Computed values

According to r2SCAN+rVV10, I41/amd MoB(001) on I-4 ZnIn2Te4(100) has a d_min (film–substrate) of 2.12 Å and an interfacial dipole shift of -0.376 eV.
According to r2SCAN+rVV10, P4/nmm TaMoN(001) on Pnma CaSc2O4(001) has a d_min (film–substrate) of 2.10 Å and an interfacial dipole shift of 0.336 eV.
At the r2SCAN+rVV10 level, the cubic Ca(111)/thortveitite-type Lu2Si2O7(110) interface shows a d_min (film–substrate) of 2.29 Å and an interfacial dipole shift of 0.569 eV.
According to r2SCAN+rVV10, the orthorhombic PtSi(100)/trigonal CaMg2As2(0001) interface has a d_min (film–substrate) of 2.38 Å and an interfacial dipole shift of 1.80 eV.